Within r2SCAN, Sn substituting for Al at the (211) twin boundary in θ-CuAl2 (1.36 solute atoms per nm²) (remark: not checked against measurements; may include another fault beside the boundary) is found to have an E_seg at the most stable site vs. the same site type in bulk CuAl2 (negative if bound) of -0.12 eV.